Simulation summary

Crystal  Space group  Case  Method  Remark  Result
Si(100)-(2×1), with one Cl on each dimer atom  -  etch step (*Si)2(*SiCl)SiCl + Cl(g) → (*Si)(*SiCl)SiCl2 + *Si• (Cl• breaking the Si-Si back bond; biaxially strained by -2%), 1.14 nm² cell  r²SCAN+rVV10  this method missed its lab check on barriers; a barrierless path may exist; a lower path may exist; semilocal DFT tends to lower or remove radicals' barriers; the saddle may be that of another motion  activation energy from the initial state 0.22 eV
interstitial H near the interface of orthorhombic Hf0.5Zr0.5O2(100) on amorphous Al2O3  -  1.4 Å into the orthorhombic Hf0.5Zr0.5O2 from interface 1, bonded to 1 O + 1 Zr at charge +1, bonded to 2 Hf + 1 Zr at charge -2  HSE06  one site in one model; shallow levels aren't counted  stable charge q for EF at the VBM of orthorhombic Hf₀.₅Zr₀.₅O₂ 1 e; favored charge state at EF = EC of orthorhombic Hf₀.₅Zr₀.₅O₂ -1 e
perovskite-type SrZrO₃ with 1 Zn on the Zr sublattice and 1 vacancy on the O sublattice per 8 formula units  -  lowest-energy configuration found, zero stress, space group P1, pseudocubic axes a ≤ b ≤ c, single-domain response at 0 K and constant strain  LDA  not checked against measurements  secant permittivity along a between ±1 MV/cm 31.0; induced polarization P_ind (1 MV/cm, E ∥ a, stiffer sense) 2.63 μC/cm2; stored energy density ∫E dP from 0 to 1 MV/cm along a, in the stiffer sense 1.31 J/cm³; induced dipole moment per unit volume along a at 1 MV/cm (softer bias polarity) 2.67 μC/cm2; a-axis stored energy density U at 1 MV/cm for the softer polarity 1.34 J/cm³
MoF₅* + Zn* → MoF₄* + ZnF* on Mo(110) (14.3 Zn/nm² precoverage)  -  surface cell area 1.12 nm²  r²SCAN+rVV10//rev-vdW-DF2  the same calculation in rev-vdW-DF2 missed its lab check on clean surfaces' barriers; the saddle has no imaginary mode on a rigid slab; the barrier may be too low, as DFT didn't follow the whole path; a lower minimum lies just before the saddle; DFT didn't follow the whole path; the top lies below the separated reactants or products  Ea relative to separately adsorbed reactants -0.06 eV
amorphous oxide of Ga and Zn in the atomic ratio 2:1  -  O atom (bonded to 3 Ga and 1 Zn at 1.88 to 2.18 Å), sample 5, generated by quenching, no defect introduced  LAK on r²SCAN geometries  such values missed their lab check; a learned potential made the glass  C_Q (e²qQ/h) of ¹⁷O -2.55 MHz
cubic boron phosphide  -  Nᵢ, defects of charge -1, ignoring scattering from mobile carriers  HSE06 (partly with r²SCAN force constants) + T-matrix and Boltzmann transport  the same calculation in r2SCAN missed its lab check on dopants that give free carriers; may not be converged in the phonon mesh; from a small supercell, whose images affect the defect strongly; rough, as an atom is too loosely held to be harmonic  critical defect concentration for a 10% drop in κL at 300 K 7e+18 per cm³; critical defect concentration for a 50% drop in κL at 300 K 1.1e+20 per cm³
initially bare Si0.5Ge0.5(100), with buckled dimers (p(2×2)), after adsorbing 0.8 O per nm²  -  1.23 nm² cell  HSE06//r²SCAN+rVV10  a rebuilt layer, which a real surface needn't reach; one random arrangement of the alloy; r2SCAN+rVV10 missed its lab check on level shifts  highest occupied energy level in the top half of the slab with respect to vacuum -5.44 eV; conduction band edge of the slab's upper half on the absolute (vacuum) scale -4.41 eV
hexagonal La2O3  P-3m1  Hf on La's site next to interstitial H, charge -1, spin 1/2, about Cs symmetry, nucleus: La with 7 O at 2.34 to 2.76 Å, 3.75 Å from the atom with the most spin  HSE06  a lower, rearranged state exists; the cell is far too small for this state  atomic spin population (Voronoi partitioning) 0.086 electrons; local s-channel spin population (PAW-sphere projection) 0.001 electrons; PAW-sphere p spin population of the atom 0.003 electrons; atomic d spin population ρd (PAW sphere) 0.036 electrons; atomic f spin population ρf (PAW sphere) 0.008 electrons
Ru-Al compound Ru₂Al₃  #139  vacancy-assisted Ta migration, begun from Ta on an Ru site and an Ru vacancy, lowest pair configuration with Ta relocated to an Al site  PBEsol on r²SCAN geometries  the same calculation in r2SCAN missed its lab check; an upper bound  Ea for diffusion at constant cv 3.12 eV
amorphous In-Ga-Zn oxide (In:Ga:Zn = 1:1:2)  -  O atom (bonded to 1 In, 1 Ga and 1 Zn; 2.78 Å from the defect) at an O vacancy holding one H (charge +1; as H on metal; the missing O was bonded to 1 In, 1 Ga and 2 Zn; nearest metals Ga at 1.8 Å, Zn at 2.2 Å, In at 2.5 Å, Zn at 2.9 Å and Ga at 3.2 Å)  HSE06 on r²SCAN geometries  such values missed their lab check; a learned potential made the glass  C_Q (e²qQ/h) of ¹⁷O 3.70 MHz
*Si₃H₈ decomposition to *SiH₃SiH₂ + *SiH₃ over the Si-terminated (110) facet of Mo₃Si already covered by 8.9 Cl adatoms per nm²  -  surface cell area 1.35 nm²  RPBE//rev-vdW-DF2  not checked against measurements; the layer rearranges into a higher form than its reference, and a lower one may exist  reaction energy with each species adsorbed separately 3.11 eV
gaseous Si(NEtMe)(OMe)3  -  name: (ethylmethylamino)trimethoxysilane  binary-encounter-Bethe (BEB) theory on G0W0 levels//ωB97X-D3(BJ)  not checked against measurements  electron-impact ionisation rate coefficient for Maxwellian electrons at kT = 2 eV 5.6e-16 m³/s; electron-impact ionisation rate coefficient for Maxwellian electrons at kT = 3 eV 4.7e-15 m³/s; electron-impact ionisation rate coefficient for Maxwellian electrons at kT = 5 eV 3.3e-14 m³/s; electron-impact ionisation rate coefficient for Maxwellian electrons at kT = 10 eV 1.8e-13 m³/s